Calculations on Ga₅N₂P₂As (space group #44) with hybrid DFT (HSE06) yield a ΔH_f of -0.29 eV/atom.

Calculations on Na₂Li₂HfO₄ (space group #12) with BEEF-vdW (remark: doubtful: it includes the strain energy of another functional's geometry) yield a ΔH_f of -2.42 eV/atom.

With SevenNet-l3i5+D3(BJ) (machine-learned potential), we obtain for In2Se3S2 (space group Cm) a ΔH_f of -0.29 eV/atom.

Calculations on Y2Sc2Ge2N (space group I4/mmm) with DFT (PBEsol) yield a ΔH_f of -1.28 eV/atom.

Calculations on Mg₂AgGaS₄ (space group #121) with DFT (LDA) (remark: doubtful: it includes the strain energy of another functional's geometry) yield a ΔH_f of -1.06 eV/atom.

With DFT (r2SCAN), we obtain for Hf₂S (space group #164) a ΔH_f of -1.15 eV/atom.

With DFT (LDA), we obtain for TiAlN (space group #119) (remark: doubtful: it includes the strain energy of another functional's geometry) a ΔH_f of -1.17 eV/atom.

Calculations on MgCdZnTe₃ (space group #44) with DFT (r2SCAN) yield a ΔH_f of -0.72 eV/atom.

With DFT (r2SCAN), we obtain for Mn₂Cr₃WB₈ (space group #5) (remark: doubtful: it includes the strain energy of another functional's geometry) a ΔH_f of -0.29 eV/atom.

Calculations on RhNi₃Si₂ (space group #26) with SevenNet-l3i5 (machine-learned potential) yield a ΔH_f of -0.65 eV/atom.

Calculations on MgLaSn (space group #139) with hybrid DFT (HSE06) (remark: doubtful: it includes the strain energy of another functional's geometry) yield a ΔH_f of -0.73 eV/atom.

Calculations on K2PuCl6 (space group C2/m) with DFT (r2SCAN) (remark: doubtful: it includes the strain energy of another functional's geometry) yield a ΔH_f of -2.19 eV/atom.

With DFT (r2SCAN), we obtain for Co2NiPt7Pd2 (space group I4mm) a ΔH_f of -0.09 eV/atom.

With DFT (r2SCAN), we obtain for Zr₄Sb₂AsP (space group #164) (remark: doubtful: it includes the strain energy of another functional's geometry) a ΔH_f of -1.21 eV/atom.

With LAK, we obtain for SrMg₂H₆ (space group #162) (remark: doubtful: it includes the strain energy of another functional's geometry) a ΔH_f of -0.41 eV/atom.

Calculations on CuNbSe₃ (space group #148) with DFT (LDA) (remark: doubtful: it includes the strain energy of another functional's geometry) yield a ΔH_f of -0.46 eV/atom.